Simulation summary

| Crystal | Space group | System | Theory | Remark | Computed band gap E_g [eV] |
|---|---|---|---|---|---|
| Zr₂N₂O | I4/mmm, #139 | - | hybrid DFT (HSE06) | - | 2.70 |
| InAl₂N₃ | I4̄m2, #119 | at 5 GPa | hybrid DFT (HSE06) | - | 3.10 |
| ScZnPO | P4/nmm, #129 | on the lattice of YZnPO | DFT (LDA) | - | 0.45 |
| BaAuAgSn₂ | F222, #22 | - | HISS+SOC | - | 0.00 |
| ScInSe₂ | P6₃/mmc, #194 | +2% biaxial strain in the (0001) plane, other dimensions held | r2SCAN+rVV10 | - | 0.34 |
| PbMgCd₂Zn₂Se₆ | Cm, #8 | - | GW (G0W0 from r2SCAN) | - | 2.53 |
| Hf₂Cr₃Mn | R3̄m, #166 | +2.4% uniaxial strain along [11-20] | AM05 | - | 0.00 |
| AgCuCdSnSe₃S | P1, #1 | - | DFT (r2SCAN) | doubtful: the gap is so narrow that the bands may be crossed or inverted | 0.11 |
| Ti3Mo5 | P4mm | - | HSEsol+SOC | - | 0.00 |
| LaZnAl | P-6m2 | - | DFT-PBEsol | - | 0.00 |
| Ba₂AuN | R3m, #160 | - | evGW0@r2SCAN | - | 1.13 |
| Sr₂TlInCl₂Br₄ | Pm, #6 | - | rSCAN | - | 3.19 |